According to r2SCAN on r2SCAN+rVV10 geometries, a C atom (in CH3In; bonded to 3 H and In) of reacted InMe3 (split into CH3In (on Ru) and 2 × CH3 (on Ru)) on Ru(0001) with one hcp-bound O atom per four top-layer Ru atoms (2×2 periodicity) (adsorbate coverage of 0.99 per nm²) (remark: other products may be lower) has an initial-state Bader charge of C (no core hole) of -0.42 e, a q_Bader(C) with the core hole (hole charge included) of -1.19 e and an adsorbate Bader electron gain in the core-hole state (overstates charge transfer) of 0.82. According to r2SCAN on r2SCAN+rVV10 geometries, a C atom (in C2H6NSi; bonded to 3 H and N) of the adsorbed product of the step O-SiH(NMe2)2* → O-SiH(NMeCH2)* + HNMe2 (earlier: SiH(NMe2)3 binds at O-H and loses NMe2 as HNMe2) on amorphous SiO2 with 4.1 OH per nm² (coverage 0.69 per nm²) (remark: one small patch, and a learned potential made the glass; the surface is metastable, as it has a lower form; the product may have lower forms) has an initial-state Bader charge of C (no core hole) of 0.33 e, a q_Bader(C) with the core hole (hole charge included) of -0.78 e and an adsorbate Bader electron gain in the core-hole state (overstates charge transfer) of 0.09.